DFT results

crystal; symmetry; system; theory; remark; result
gas-phase reaction PH2(OtBu) → PH + tBuOH; -; -; transition-state theory on ωB97M-V//PBE0-D3(BJ); "not checked against measurements; the products need a change of spin"; "log10 of the high-pressure-limit rate constant in s⁻¹ at 200 °C -15.2; log10 of the high-pressure-limit rate constant in s⁻¹ at 300 °C -10.1; log10 of the high-pressure-limit rate constant in s⁻¹ at 400 °C -6.5"
a single Hf adatom on Cu(100); -; -; transition-state theory on PBEsol with r2SCAN+rVV10's prefactor; the same calculation in r2SCAN+rVV10 missed its lab check on barriers; "single-path hopping rate in the most favourable direction at 25 °C 180 s⁻¹; single-path hopping rate in the most favourable direction at 100 °C 19000 s⁻¹; single-path hopping rate in the most favourable direction at 250 °C 3.7e+06 s⁻¹; single-path hopping rate in the most favourable direction at 400 °C 6.8e+07 s⁻¹"
hydroxylated wurtzite ZnO(0001) carrying 5.6 μ-OH per nm², after 0.9 HF per nm² were adsorbed; -; removal of one surface atom as H2O(g), 1.08 nm² cell; HSE06//r2SCAN+rVV10; "not checked against measurements; a rebuilt layer, which a real surface needn't reach; an upper bound; the polar slab has an unscreened field"; minimum removal energy over the sites sampled, any ligands coming from the surface 1.18 eV
the gas-phase oxidative addition RhCl(CO) + H2O → RhH(OH)Cl(CO); -; -; ωB97X-D3(BJ); -; "d(O–H) of the broken bond in the product 2.54 angstrom; Mayer bond order of the broken O-H bond in the product 0.00; product Rh-O bond length (bond formed by the reaction) 1.91 angstrom; Mayer's bond order for the new rhodium-oxygen bond in the reaction product 0.87; product Rh-H bond length (bond formed by the reaction) 1.50 angstrom; Mayer's bond order for the new rhodium-hydrogen bond in the reaction product 0.91"
supported Ir_4 cluster on a graphene sheet; -; unreacted with the surface; GGA-PBEsol; the same calculation in r2SCAN+rVV10 missed its lab check; energy of the heaped or upright form less the flat-lying form -0.78 eV
amorphous ternary oxide containing indium and gallium in a mole ratio of 1 to 5; -; O atom (bonded to 1 In and 2 Ga at 1.85 to 2.10 Å), defect-free, quenched sample 2; HSE06 on r2SCAN geometries; "such values missed their lab check; a learned potential made the glass"; ¹⁷O quadrupole coupling C_Q (eQV_zz/h) 4.93 MHz
gaseous AlH(iPr); -; name: hydrido(isopropyl)aluminium; ωB97X-D3(BJ); -; zero-point energy correction 2.685 eV
amorphous SiO2 surface with an OH density of 4.1 nm⁻²; -; reaction O-H* + RuCpEt(CO)2 → O-RuEt(CO)2* + CpH (RuCpEt(CO)2 = dicarbonyl(cyclopentadienyl)(ethyl)ruthenium), 1.45 nm² cell; r2SCAN+rVV10; "one patch of a glass that a learned potential made; the reference surface relaxed to a lower form; the slab has a lower form"; "d_TS(H–C) of the bond formed in the reaction 1.25 angstrom; d_TS(Ru–O) of the bond formed in the reaction 3.34 angstrom; O–H separation at the saddle point for the bond that breaks 1.61 angstrom; lower bound on ν_imag of the transition state 202 cm^-1"
the transition state of the gas-phase reaction SiCl(CH3)3 + cyclo[OSiH2OSiH2OSiH2OSiH2] → Si(CH3)3(OSiH2OSiH2OSiH2OSiH2Cl); -; "singlet path; second reactant: a molecular model of a siloxane ring of four Si; surface modeled: silica"; ωB97X-D3(BJ); -; "length of the breaking Si–Cl bond 2.47 angstrom; order of the breaking silicon-chlorine bond from Mayer analysis 0.57; length of the breaking Si–O bond 1.71 angstrom; order of the breaking silicon-oxygen bond from Mayer analysis 0.84; bond-forming Si···O distance 1.97 angstrom; Mayer bond index for the forming Si-O bond 0.49"
dissociation step IrCl(CO)2(ad) → IrCl(CO)(ad) + CO(ad) on Ir(111) precovered with 3.9 × 10¹⁴ CO/cm²; -; 1.03 nm² cell; RPBE//rev-vdW-DF2; this method puts whole depositions too far uphill; ΔE_rxn (species adsorbed separately) -0.17 eV
amorphous InGaZnO4 of low density (4.75 g/cm³); -; "In atom (neighbours O at 2.12, 2.13, 2.27 and 2.28 Å; nearest metal Ga at 3.02 Å; 3.41 Å from the defect) with the most spin in its sphere at an O vacancy holding one H (charge 0; as H on metal; the missing O was bonded to 2 In and 1 Ga; nearest metals Ga at 1.7 Å, In at 2.7 Å, Zn at 3.3 Å, Ga at 3.3 Å and In at 3.4 Å)"; r2SCAN meta-GGA; "not checked against measurements; a learned potential made the glass; this method's Ga and In couplings were 30 to 70% too small in two measured radicals; the isotropic part lacks core polarization"; "A_iso(¹¹⁵In) 6996 MHz; smallest-magnitude eigenvalue of the In-115 hyperfine matrix 6894 MHz; intermediate-magnitude principal value of the ¹¹⁵In hyperfine tensor 6898 MHz; principal ¹¹⁵In hyperfine coupling constant of greatest magnitude 7197 MHz"
bare Rh(111); -; ordered monolayer of the thiol C4H10S (R-SH → RS* + ½ H2, R = butyl); BEEF-vdW on rev-vdW-DF2 geometries; "not checked against measurements; a small difference, which magnifies errors"; "reaction energy per additional molecule as coverage goes from 4.02 to 4.60 nm⁻² (negative if favourable) -1.5 eV; reaction energy per additional molecule as coverage goes from 4.60 to 5.36 nm⁻² (negative if favourable) -1.5 eV"
C54 titanium disilicide; Fddd; diffusion of Ti-site Nb via Ti vacancies, path: the lowest for long-range travel; GGA-PBEsol; "a rival form or path lies close; not checked against measurements"; "diffusion barrier at -1.5% volume change under isotropic (hydrostatic) strain 4.910 eV; diffusion barrier at +1.5% volume change under isotropic (hydrostatic) strain 4.663 eV; migration energy at -2% biaxial strain in the (001) plane 4.960 eV; migration energy at +2% biaxial strain in the (001) plane 4.498 eV; E_m under [100] uniaxial stress at -1% strain 4.805 eV; E_m under [100] uniaxial stress at +1% strain 4.753 eV"
amorphous In-Ga-Zn oxide (In:Ga:Zn = 1:2:1); -; "Zn atom (bonded to 4 O; 3.75 Å from the defect) at an O vacancy holding one H (charge -1; as H on metal; the missing O was bonded to 1 In, 1 Ga and 1 Zn; nearest metals Ga at 1.7 Å, In at 2.1 Å, Zn at 2.5 Å, Ga at 2.9 Å and Ga at 3.1 Å)"; LAK on r2SCAN geometries; "such values missed their lab check; a learned potential made the glass; it may ionize in a larger cell; metals trap two of the electrons, and in HSE06 such forms are almost never as stable as charge +1"; ⁶⁷Zn quadrupolar coupling constant C_Q 24.8 MHz
reaction 4 Al(CH3)3(g) + 1/2 [ScI3]2(g) → Al3Sc(s) + AlI3(g) + 6 C2H6(g); -; -; r2SCAN+rVV10//rev-vdW-DF2; this method missed its lab check, putting depositions too far uphill; "electronic contribution to the reaction energy -3.42 eV; ΔG_rxn (200 °C, each gas at 1 bar) -3.09 eV; ΔG_rxn (300 °C, each gas at 1 bar) -3.11 eV; ΔG_rxn (400 °C, each gas at 1 bar) -3.11 eV"
CO adsorbate on Mo(111); -; -; rev-vdW-DF2; this method missed its lab check; "ΔE_ads (negative for stable adsorption) -2.03 eV; ΔE_f (vs. CH4(g), H2O(g), H2(g)) 0.72 eV"
amorphous In-Ga-Zn oxide (In:Ga:Zn = 1:3:6); -; O atom (bonded to 1 In, 1 Ga and 1 Zn at 1.80 to 2.06 Å), defect-free, quenched sample 3; r2SCAN with semicore states; "such values missed their lab check; a learned potential made the glass"; ¹⁷O quadrupole coupling C_Q (eQV_zz/h) 4.40 MHz
clean (010)-oriented NiSi surface (Pnma convention, b shorter than a and c); -; "Cl atom (bonded to S, and to Ni of the surface; one of 2 alike) of intact adsorbed SOCl2, coverage 0.89 per nm²"; r2SCAN on r2SCAN+rVV10 geometries; "the thin slab distorts; the surface is metastable, as it has a lower form; at best metastable, as a reacted form is lower"; "initial-state Bader charge of Cl (no core hole) -0.42 e; net Bader charge of the core-ionized chlorine atom, core-hole charge included 0.02 e; Bader electron gain ΔN of the adsorbate in response to core ionization (overestimates the transferred charge) 0.70; full span of initial-state Cl 2p3/2 XPS shifts within the set of like atoms (highest − lowest) 0.15 eV"
gaseous ScCp3; -; name: tris(cyclopentadienyl)scandium; binary-encounter-Bethe (BEB) theory on Hartree-Fock orbitals with an ωB97M-V threshold; "not checked against measurements; Hartree-Fock's electronic state may differ from DFT's"; "k_ion (Maxwellian electrons, k_BT = 2 eV) 2.2e-15 m³/s; k_ion (Maxwellian electrons, k_BT = 3 eV) 1.2e-14 m³/s; k_ion (Maxwellian electrons, k_BT = 5 eV) 6.1e-14 m³/s; k_ion (Maxwellian electrons, k_BT = 10 eV) 2.7e-13 m³/s"
tetragonal (P42/nmc) HfO2 with Lu on 3.12% of the cation sites and Ta on 3.12% of the cation sites; -; stress-free, one quasi-random Hf30LuTaO64 cell; r2SCAN+rVV10; -; "O effective coordination number 3.3; mean bond length at O sites 2.133 angstrom"
isolated neutral Br–Lu diatomic system; -; lowest electronic state found, head-on collision, by centre-of-mass energy; scalar-relativistic CCSD(T); not checked against measurements; "r_min at 1 eV 1.874 angstrom; r_min at 3 eV 1.812 angstrom; r_min at 10 eV 1.664 angstrom; r_min at 30 eV 1.448 angstrom; r_min at 300 eV 0.912 angstrom; r_min at 1000 eV 0.673 angstrom"
clean AlN(10-10); -; "N atom (in C2H6N; bonded to 2 C, and to Al of the surface) of reacted SiH(NMe2)3 (split into C4H13N2Si (on Al and N) and C2H6N (on Al)), coverage 1.08 per nm²"; r2SCAN+rVV10; other products may be lower; "d_N-C 1.45 angstrom; interatomic distance of the N-Al bond (adsorbate to substrate) 1.85 angstrom; height above the topmost non-hydrogen atom of the adsorbate-free surface 1.9 angstrom"
non-crystalline In–Ga–Zn oxide with [In]:[Ga]:[Zn] = 3:1:1; -; "O atom (bonded to 2 In and 1 Zn; to 3 In and 1 Zn without the defect; 3.61 Å from the defect) at interstitial H (charge +1; as a hydroxyl; nearest metals In at 2.6 Å, In at 2.7 Å, Zn at 2.9 Å, In at 2.9 Å and In at 3.1 Å)"; LAK on r2SCAN geometries; "such values missed their lab check; a learned potential made the glass"; ¹⁷O quadrupole coupling C_Q (eQV_zz/h) 2.38 MHz
added oxygen atom in amorphous TiSi; -; in one cell, at the highest saddle of the easiest endless path, with nearby atoms Si 1.69, Ti 2.00, Ti 2.06 Å away, without zero-point energy; PBEsol on rescaled r2SCAN geometries; "not checked against measurements; a site's energy may be too low, if the glass itself settled; for H in metallic glasses such barriers are mostly above the measured ones; a learned potential made the glass"; E_a,diff 1.96 eV
the gas-phase reaction Zr(MeCp)(NEt2)3 → Zr(MeCp)(NEt2)2 + NEt2; -; -; ωB97M(2)//PBE0-D3(BJ); not checked against measurements; bond dissociation enthalpy, ΔH_298 349.2 kJ mol⁻¹
GaCl3 adsorbed on bare Ru(0001); -; coverage 0.99 per nm², reacted: split into GaCl (on Ru) and 2 × Cl (on Ru), 2 Ga-Cl bonds opened; vdW-DF2; "the same calculation in r2SCAN+rVV10 missed its lab check; counts from the monomer, though the vapour can be largely dimers; other products may be lower"; reactive chemisorption energy, gas-phase reference (negative = exothermic) -3.09 eV
one calcium atom on an unsupported 1H-MoS2 monolayer with a pair of sulfur vacancies stacked directly above one another in the two faces; -; where it lands; r2SCAN+rVV10; -; "Bader charge of Ca 1.49 e; Hirshfeld spin moment of Ca 0.00 Bohr magnetons; net spin moment 0 Bohr magnetons; nearest-neighbour Ca–S distance 2.96 angstrom; nearest-neighbour Ca–Mo distance 3.04 angstrom"
diplatinum silicide; I4/mmm; Si_Pt; RPBE + dilute-defect thermodynamics; not checked against measurements; E_f,eff (low T, stoichiometric composition) 2.61 eV
hydrogen interstitial in a-In2O3; -; 180-atom sample no. 1; r2SCAN meta-GGA; "a learned potential made the glass; not checked against measurements; the RPA puts such levels lower in energy"; E_CBM − ε(+1/-1) for the lowest-energy site at each q (hydride only at q = -1) -1.65 eV
non-crystalline In–Ga–Zn oxide with [In]:[Ga]:[Zn] = 10:1:1; -; "O atom (bonded to 4 In; 2.85 Å from the defect) at interstitial H (charge -1; as H on metal; nearest metals In at 1.9 Å, In at 2.2 Å, In at 2.5 Å, In at 3.4 Å and In at 3.6 Å)"; HSE06 on r2SCAN geometries; "such values missed their lab check; a learned potential made the glass; usually not the lowest form at this charge; includes a lasting rearrangement of the glass"; ¹⁷O quadrupole coupling C_Q (eQV_zz/h) 2.80 MHz
dissociation of adsorbed SiICH2CHCH2 into SiCH2CHCH2* and I* on Si-terminated NiSi2(111); -; -; rev-vdW-DF2; not checked against measurements; ΔE_rxn (species adsorbed separately) -0.02 eV
clean tungsten (110) surface; -; "reaction [C2H5O]* + Mo(NtBu)2(NMe2)2 → NMe2* + [C2H5O]Mo(NtBu)2(NMe2) (Mo(NtBu)2(NMe2)2 = bis(tert-butylimido)bis(dimethylamido)molybdenum) at a full inhibitor layer of ethanol (bound by EtOH → C2H5O* + ½ H2; 6.7 per nm²), less one molecule per cell,, 1.48 nm² cell"; r2SCAN+rVV10; "an inhibitor lifts off the surface, over an unknown barrier; an unconfirmed saddle; the reference layer relaxed to a lower form"; "Bader charge on the reacting W atom in the transition state 0.39 e; Bader charge on the reacting O atom in the transition state -1.15 e; Bader charge on the reacting Mo atom in the transition state 2.32 e; Bader charge on the reacting N atom in the transition state -1.11 e"